Calculated properties

[PBEsol ΔSCF on r2SCAN+rVV10 geometries] pristine NiSi(010) in the Pnma setting with b as the smallest lattice parameter, surface Ni atom (bonded to 4 Si, and to Cl of the adsorbate; 0.1 Å above the adsorbate-free surface's top heavy atom) beside reacted Si2Cl6 (split into Cl4Si2 (on Ni and Si) and 2 × Cl (on Si)), coverage 0.89 per nm² (remark: its lab check passed, but had no case like this; the thin slab distorts; the surface is metastable, as it has a lower form; other products may be lower): nickel 2p3/2 core-electron binding energy shift (ΔCEBE) from the same level in the substrate = -0.87 eV